PET-OMat-S+D3(BJ) (machine-learned potential) run on AgCdAlTe3 in Cm, Ga substituting for Cd, 1 in 6 finished: substitution energy = 0.6 eV
DFT (r2SCAN) run on Ti4CN3 in P2/c, (010) slab, 12.0 Å thick film finished: work function = 2.9 eV
rSCAN run on AgAlSeS in I212121 finished: formation energy = -0.8 eV/atom
PBEsol+DMFT run on InPt9Ti2 in P4/mmm, tungsten-on-titanium substitution, 1-in-4 replacement finished: largest lasting moment of a d shell in the paramagnet = 0.064 μB, largest instantaneous moment of a d shell = 1.545 μB
DFT (r2SCAN) run on InB4P5 in Cm, neutral phosphorus interstitial, cell size N_atoms = 30 finished: largest shift of a host atom = 1.021 Å
DFT-PBEsol run on AlP3 in R-3m finished: formation energy = -0.3 eV/atom
DFT (r2SCAN) run on Ti6NO2 in P-31m, (11-20) slab, 7.7 Å thick film finished: mean distance to the nearest neighbour = 2.033 Å, distance between the film's outermost nuclei = 6.398 Å, shortest distance between two atoms = 1.966 Å
HSE12s run on Pb2Li2YCa in C2/m finished: computed band gap = 0.0 eV
DFT-PBEsol run on Au2Cu in P-62m, neutral N interstitial, 27-atom cell finished: density of states within about 0.4 eV of the Fermi level = 0.316 states/eV per atom
hybrid DFT (HSE06) run on GaYGe in P3m1, (11-20) slab, 4.1 Å thick film finished: density of states within about 0.2 eV of the Fermi level = 0.414 states/eV per atom
TM run on Ga3Al2PAs4 in Cm, (010) surface, 8.0 Å film finished: computed band gap = 1.2 eV
DFT (LDA) run on PtZrGe in Pnma, (001) slab, 7.7 Å thick film finished: density of states within about 0.2 eV of the Fermi level = 0.741 states/eV per atom
hybrid DFT (HSE06) run on PdBaAs in P-6m2, (11-20) slab, 8.6 Å thick film finished: density of states within about 0.2 eV of the Fermi level = 0.354 states/eV per atom
r2SCAN+D3(BJ) run on Zn3Pd in I4/mmm, neutral zinc-on-palladium antisite defect, cell size N_atoms = 36 finished: density of states within about 0.4 eV of the Fermi level = 0.191 states/eV per atom
PBEsol+DMFT run on Y3Fe4Ga4 in I-43m finished: largest lasting moment of a d shell in the paramagnet = 0.664 μB, largest instantaneous moment of a d shell = 1.885 μB, mass enhancement of the quasiparticles = 1.533
SevenNet-0 (machine-learned potential) run on Pd3W in Pmmn finished: lowest optical phonon at the zone centre (negative if imaginary) = 75.37 cm⁻¹
DFT (r2SCAN) run on BiY2O2 in I4/mmm, zirconium-on-bismuth substitution, 1-in-5 replacement finished: mean distance from the doped site to its 20 nearest neighbours = 3.717 Å, change in volume per atom = 4.570 %
r2SCAN+SOC run on NiTa2Se6, P substituting for Se (site 2 of 3) in a sheet, 1 in 18 finished: density of states within about 0.4 eV of the Fermi level = 0.229 states/eV per atom
mBEEF run on ordered K0.5Li0.5CuCl2 in I222, (001) slab, 4.0 Å thick film (remark: doubtful: the result may owe much to the strain of another method's geometry) finished: electron affinity = 2.5 eV
HSE06+D3(BJ) run on HfCu2Se3 in P21/m, two-dimensional structure, 2-layer finished: electron affinity = 4.2 eV
DFT-PBEsol run on Al5Ti2Zr in C2/m, neutral zirconium vacancy, cell size N_atoms = 32 (remark: doubtful: it relaxed to a cell whose proportions differ from the given one's by over 8%) finished: density of states within about 0.4 eV of the Fermi level = 0.559 states/eV per atom
revTPSS run on Sn2GeSi in P63mc, neutral Ge-on-Si antisite, 32-atom cell finished: density of states within about 0.4 eV of the Fermi level = 0.220 states/eV per atom
DFT-PBEsol run on Pd2Pt3Fe5 in P4/mmm, (110) slab, 7.6 Å thick film finished: mean distance to the nearest neighbour = 2.586 Å, distance between the film's outermost nuclei = 5.730 Å, shortest distance between two atoms = 2.554 Å
DFT (r2SCAN) run on ordered PbS0.25Se0.75 in Cmmm, iodine-on-selenium substitution (site 1 of 2), 1-in-12 replacement finished: mean distance from the doped site to its 6 nearest neighbours = 3.295 Å, change in volume per atom = 2.091 %